Al8Cu2AuAg [C222, No. 21]
functional: r2SCAN
theoretical band gap: 0.00 eV

Cu3AsSe4 [Fmm2, No. 42]
functional: PBE
theoretical band gap: 0.00 eV
lab value: Cu3AsSe4 (I-42m): band gap = 0.88 eV (298 K)